Calculated properties

PBE0-D3(BJ)/SMD//B3LYP-D4 with 12 explicit outer waters predicts that the formation of [Zr(C$_2$H$_3$O$_3$)(OH)(H$_2$O)$_5$]²⁺ from [Zr(OH)$_2$(H$_2$O)$_6$]²⁺ and C$_2$H$_4$O$_3$ with release of 2 H$_2$O in aqueous solution (ligand, in any protonation state: glycolate) (remark: not checked against measurements, and ωB97M-V/SMD's mean absolute error on binding constants is 2.5 log units) has a log_10 K (25 °C) of 8.9.
ωB97M-V/C-PCM//B3LYP-D4 with no outer waters predicts that complex formation in water (C$_2$H$_2$O$_4$ + [Ti(C$_2$O$_4$)$_2$(OH)$_2$]²⁻ → [Ti(C$_2$O$_4$)$_3$]²⁻ + 2 H$_2$O) (ligand, in any protonation state: oxalate) (remark: not checked against measurements, and ωB97M-V/SMD's mean absolute error on binding constants is 9.3 log units) has a log_10 K (25 °C) of 7.9.